First-principles data

With r2SCAN, we obtain for a Zn atom (bonded to 4 O at 1.94 to 2.02 Å) in amorphous InGaZnO4 (quenched, defect-free, sample ID 7) (remark: such values missed their lab check; a learned potential made the glass) a quadrupole coupling C_Q of ⁶⁷Zn of -11.0 MHz and a field-gradient asymmetry η of 0.68.